Calculated properties

According to DFT-PBEsol, Pb5Sn2Se2Te5 (R3m) (2 GPa) has a volume per atom of 30.1 Å3/atom.